Computed values

## Zn2Mg3O5 (110) surface (I4/mmm), t_film = 6.4 Å
PBE results
ionization potential: 4.90 eV

## Bi2Sb2Se3Te3, neutral Te vacancy (next to 3 Sb) in a sheet, 20-atom cell
PBE results
remark: doubtful
ionization potential: 4.87 eV

## Cs2PtI6 (Fm-3m), (111) surface, 13.0 Å film
PBE results
ionization potential: 5.39 eV

## GaInPSb (11-20) surface (P3m1), t_film = 8.4 Å
PBEsol results
ionization potential: 4.99 eV

## rutile-type silicon dioxide (001) surface, t_film = 9.4 Å
LAK results
ionization potential: 7.09 eV
experiment: SiO2 (amorphous): ionisation energy 9.4 eV

## VTaO5 (100) surface (Pmn2_1), t_film = 7.5 Å
revPBE results
ionization potential: 6.50 eV

## GaIn5Te3Se3 (Cm), nanosheet, layer count 2
PBE+D3(BJ) results
remark: doubtful
ionization potential: 5.22 eV

## InSbSe3 (R3m), nanosheet, 1 monolayer
PBE+D3(BJ) results
remark: doubtful
ionization potential: 5.28 eV

## theta-aluminum oxide (100) surface (C2/m), t_film = 11.6 Å
r²SCAN results
ionization potential: 7.22 eV

## Ga3In2As4Sb (11-20) surface (R3m), t_film = 6.3 Å
LDA results
ionization potential: 5.03 eV

## Zn5MgO6 (10-10) surface (P31m), t_film = 9.7 Å
PBEsol results
ionization potential: 6.30 eV

## ScTaO4 (scandium tantalate) (Cmmm), (100) face, t_film = 13.3 Å
r²SCAN results
ionization potential: 7.01 eV

## Al2NP (11-20) surface (R3m), t_film = 3.5 Å
HSE06 results
ionization potential: 6.47 eV

## Mg4SSe3 (R3m), (11-20) surface, 6.2 Å film
HSE06 results
ionization potential: 6.61 eV

## Ga2InN3 (010) surface (Imm2), t_film = 15.0 Å
PBE results
ionization potential: 5.81 eV

## chernovite-(Y) (yttrium arsenate), (110) face, t_film = 7.5 Å
PBEsol results
ionization potential: 7.60 eV